Computed values

Formula	Symmetry	Theory	Valence spin splitting [meV]	Conduction spin splitting [meV]
Na3AlBr6	Cmc21	r2SCAN + SOC	6	0.00